Q: What does r²SCAN give for Fe1 Ir1 Mn2 in I-4m2, #119?
A: The fractional change in magnetic moment per fractional change in volume is 0.75 and the bulk modulus is 156 GPa.

Q: What does r²SCAN give for Cr1 Pd6 Te2 in I4mm, #107?
A: The fractional change in magnetic moment per fractional change in volume is 0.42 and the bulk modulus is 108 GPa.